DFT results

carbon adatom on iodine-precovered molybdenum (110) (6.2 × 10¹⁴ I atoms/cm²), 1.12 nm² cell
functional: rev-vdW-DF2
minimum bond length from adsorbed-species carbon to surface molybdenum: 1.98 angstrom